Calculated properties

At the r2SCAN level, Mn₂CoSn (Imm2) shows a 5p orbital population per Sn atom (occupied states) of 3.4 and a band center ε_5p − E_F of occupied Sn states of -4.16 eV. At the r2SCAN+U level, KMnScF6 (P-31c) shows an avg. Bader vol. (K) of 20.9 Å^3, an avg. Bader vol. (Mn) of 10.3 Å^3, an avg. Bader vol. (Sc) of 8.2 Å^3 and an avg. Bader vol. (F) of 17.5 Å^3. At the r2SCAN+rVV10 level, Rb2NaLiS2 (Ibam) shows an electron effective mass m_n* (density of states) of 0.32 mₑ, a CB effective density of states at 300 K of 4.6e+18 per cm³, an energy separation to the next conduction band of 0.61 eV, an effective mass of holes of 2.1 mₑ, a density of states effective mass of holes of 3.2 mₑ and an effective density of states in the valence band at 300 K of 1.4e+20 per cm³. At the r2SCAN+U level, Hg₂MnF₈ (C2/m) shows a mean Mn spin magnetic moment including the spin polarization it induces of 3 μB. At the r2SCAN level, Y₂Ga₄Al₃ (Cmce) shows a V_zz(Y) of 2.68 ×10²¹ V/m² and a η of the EFG at Y of 0.01. According to r2SCAN+rVV10, Y6Sb3AsS2 (C2/m) has a bulk modulus K of 77 GPa. According to r2SCAN, Gd₃Ag₃GeSi₂ (P6̄2m) has a resistivity × MFP, worst axis of 214 ×10⁻¹⁶ Ω m². At the r2SCAN level, TiMoSn₄ (I4/mcm) shows a formation energy per atom of -0.10 eV/atom. According to r2SCAN, trigonal Ti₂C (R3̄m) has a mean ε2 over 800–2500 nm (interband only, no Drude term) of 28. At the r2SCAN level, Ag5SF4 (I4/m) shows an elastic constant C16 of 9.4 GPa. According to r2SCAN+U+rVV10, K₃Ag₂NiCl₉ (P3̄m1) has a volume of 24.3 A^3/atom. According to r2SCAN, Mn₆FeZnN₂ (P4/mmm) has a formation energy per atom of -0.31 eV/atom.